First-principles data

Within ωB97M-V//r²SCAN+rVV10, the reaction N-H* + Ru(C6H6)(chd) → N-Ru(chd)(C6H6·H)* (Ru(C6H6)(chd) = (benzene)(1,3-cyclohexadiene)ruthenium) on a-Si3N4 slab terminated by NH2 (4.3 nm⁻²) and NH (4.3 nm⁻²) (cell footprint 1.16 nm²) (remark: not checked against measurements; its edge-sharing tetrahedra may be unusually reactive; one patch of a glass that a learned potential made; the slab has a lower form) is found to have an annealed-surface reaction energy, separated reactants to adsorbed products of 0.85 eV.

Within B2GP-PLYP-D3(BJ)//ωB97X-D3(BJ), gaseous GaMe2(NHMe) (name: dimethyl(methylamido)gallium) is found to have a vertical ionization energy of 8.45 eV.

Within r²SCAN with HSE06 band edges, interstitial fluorine in bixbyite yttria (best-case growth conditions for incorporation, μ_F = -3.5 eV with the elemental standard state as zero) (remark: a lower state may be missing; the guest may have taken a host atom's site; not checked against measurements) is found to have a formation energy (charge +1, Fermi level at VBM) of 0.47 eV.

Within r²SCAN+rVV10, Mg-doped polar orthorhombic Hf0.5Zr0.5O2 (Pca2₁) with Mg on 3.12% of cation sites and charge-compensating vacancies on 1.56% of O sites (Zr16Hf15MgO63 SQS (one configuration), (111) film strained biaxially by -2%, collective polarization reversal with role reversal of polar and spacer layers) is found to have a mean anion displacement relative to the cations of 0.568 Å and an average dynamical charge per anion along the switching path of -1.96 e.